{"compound": "amorphous SiO2 slab bearing 4.1 OH per square nanometer of surface", "system": "band of the antisymmetric Si-O stretch of O bonded to C and Si (mixed with the skeletal bend at Si bonded to C and three O; O-C stretch of CH3 bonded to O; one mode per cell) at the reacting site after the step O-H* + Si(nPr)(OMe)3 → O-Si(nPr)(OMe)2* + MeOH, 1.5 nm² cell", "method": "PBEsol", "remark": "such values missed their lab check in r2SCAN+rVV10; one small patch, and a learned potential made the glass; another conformer than in r2SCAN+rVV10; the product may have lower forms", "harmonic wavenumber [1/cm]": 804}